Simulation summary

At the DFT-LDA level, Ni5Fe2Mn3 in P4/mmm, No. 123 (-0.75% biaxial strain in the (001) plane) shows a total magnetic moment per atom of 1.95 μB/atom.
At the DFT-LDA level, NiCoO2 in P2/m, No. 10 (+1.2% biaxial strain in the (001) plane) shows a total magnetic moment per atom of 0.00 μB/atom.
In experiments on unstrained Fe0.5Ni0.5 (alloy, Fm-3m), the saturation moment per atom is 1.56 μB (single crystal, 300 K, disordered, volume magnetization). According to DFT-LDA, L10 FeNi (-2% biaxial strain in the (001) plane) has a total magnetic moment per atom of 1.47 μB/atom.
According to PBE+U, Ni4EuSi2 in Pnma, No. 62 has a total magnetic moment per atom of 1.00 μB/atom.
In experiments on unstrained EuSe (rock salt, Fm-3m), the saturation moment per atom is 3.5 μB (0 K, saturation magnetisation). According to GGA-PBEsol, EuSe in Fm-3m (on the lattice of EuS) has a total magnetic moment per atom of 3.44 μB/atom.
At the PBE+D2 level, FeCd2AgO4 in P2/m, No. 10 shows a total magnetic moment per atom of 0.54 μB/atom.
According to GGA-PBEsol, LaVO3 in R-3c (on the lattice of LaNiO3) has a total magnetic moment per atom of 0.30 μB/atom.
Experiment gives unstrained Fe0.8Ni0.2 (alloy) a saturation moment per atom of 2.22 μB. According to GGA-PBE, NiFe4 in Fmmm, No. 69 (+2% biaxial strain in the (001) plane) has a total magnetic moment per atom of 2.03 μB/atom.
According to r²SCAN, FeMoB2 in I41md, No. 109 has a total magnetic moment per atom of 0.52 μB/atom.
According to r2SCAN+rVV10, Ni3Co3FeMn in Pmmm, No. 47 has a total magnetic moment per atom of 1.62 μB/atom.
According to GGA-PBEsol, CuRuLa2Sb4 in P-4m2, No. 115 (-1% biaxial strain in the (100) plane) has a total magnetic moment per atom of 0.00 μB/atom.
At the r²SCAN level, VAg2SiO5 in P4/nmm, No. 129 shows a total magnetic moment per atom of 0.11 μB/atom.
At the GGA-PBEsol level, ordered Hf0.25Ti0.75S2 in P4/mmm, No. 123 (at 5 GPa) shows a total magnetic moment per atom of 0.06 μB/atom.
According to SCAN, CrAgSSe in R3m, No. 160 has a total magnetic moment per atom of 0.75 μB/atom.
At the GGA-PBE level, RhCoPd2 in C2/m shows a total magnetic moment per atom of 0.88 μB/atom.
At the GGA-PBE level, PdPtCo2 in Cmmm, No. 65 (spins alternating (100) planes) shows a total magnetic moment per atom of 0.00 μB/atom.